formula & case & method & remark & mean effective coordination number (ECoN) of Gd & mean Gd bond distance [angstrom] & average atoms-in-molecules (AIM) charge on gadolinium [e] & minimum Gd–Gd separation [angstrom] & nearest oxygen vacancy–gadolinium distance [angstrom] & average change in bond vectors far from the dopants [angstrom] \\
\hline
antipolar o-ZrO2 (001) film (Pbca, freestanding, 6 cation layers thick) & indexed using lattice constants 10.1 × 5.3 × 5.1 Å, uncoated, 1 V_O and 2 Zr-site Gd per lateral cell of 53 Å², dopants confined to the second cation plane from the top & r²SCAN+rVV10 & not checked against measurements & 7.85 & 2.388 & 2.13 & 4.54 & 2.30 & 0.03 \\